{"compound": "AlB3N4", "space_group": "P-4m2", "system": "-1.5% uniaxial strain along [110]", "method": "r²SCAN", "lowest zone-center optical phonon frequency (negative if imaginary) [cm^-1]": 290.4, "average κL at room temperature [W m-1 K-1]": 241.9, "300 K lattice thermal conductivity (LTC) transverse to the c axis [W m-1 K-1]": 282.5, "c-axis lattice thermal conductivity at room temperature [W m-1 K-1]": 160.6, "average κL at room temperature (isotopically pure) [W m-1 K-1]": 271.7}
{"compound": "Sc2Sn", "space_group": "I4/mmm", "method": "HSE", "formation energy from the elements [eV/atom]": -0.43}
{"compound": "trigonal AlGa5P4As2", "space_group": "#156", "method": "GGA-PBEsol", "transverse sound velocity vt of the polycrystalline aggregate [km s⁻¹]": 3.314, "ΘD (elastic) [K]": 395.1}
{"compound": "orthorhombic Al5As3O3", "space_group": "#25", "method": "GGA-PBEsol", "cell volume per atom [Å3/atom]": 19.2}
{"compound": "hexagonal Mg3Ir2RuIn3 intermetallic", "space_group": "#189", "method": "GGA-PBEsol", "lowest zone-center optical phonon frequency (negative if imaginary) [cm^-1]": 32.92}
{"compound": "rhombohedral ZrGe5N8", "space_group": "#166", "method": "GGA-PBEsol", "cell volume per atom [Å3/atom]": 10.7}
{"compound": "orthorhombic AuCuS (gold copper sulfide)", "space_group": "#63", "method": "MACE-MPA-0 (machine-learned potential)", "lowest zone-center optical phonon frequency (negative if imaginary) [cm^-1]": 48.21}
{"compound": "trigonal Zn5MgS3Se3", "space_group": "#156", "system": "-1.2% equibiaxial strain in (0001)", "method": "HSE", "calculated band gap Eg [eV]": 2.80}
{"compound": "orthorhombic Mg3O2Se", "space_group": "#71", "method": "r²SCAN+D3(BJ)", "formation energy from the elements [eV/atom]": -2.16}
{"compound": "MnGaGe", "space_group": "P4/nmm", "method": "optB88-vdW", "calculated band gap Eg [eV]": 0.00}
{"compound": "cubic CmPt2", "space_group": "#227", "method": "r²SCAN", "density of states N(E) averaged over approximately EF ± 0.2 eV [states/eV per atom]": 0.396, "spin polarisation of the electronic states near the Fermi level [%]": 20.19, "largest single-site spin moment (m_max) [μ_B]": 6.884}
{"compound": "tetragonal Ga4AsPSb2", "space_group": "#82", "system": "+1.5% [100] uniaxial strain, lateral dimensions fixed", "method": "GGA-PBEsol", "calculated band gap Eg [eV]": 0.32}